Task: estimate the r2SCAN with a full core hole result for an O atom (neighbours Zn at 1.89 Å (which has 4 O), Zn at 1.97 Å (5 O), In at 2.09 Å (6 O)) in amorphous InGaZnO4 generated with a cooling rate of 270 K/ps (quenched structure 2, no defects, broadening of 1 eV, energy axis shifted so the ZnO peak matches experiment) (remark: not checked against measurements; a learned potential made the glass).
Answer: O K-edge XAS peak cross-section (1st of 3 peaks) 0.84 Mb, oxygen K-edge photoabsorption cross section at peak 2 of 3 0.93 Mb and O K-edge NEXAFS cross section at the 3rd of 3 maxima 0.39 Mb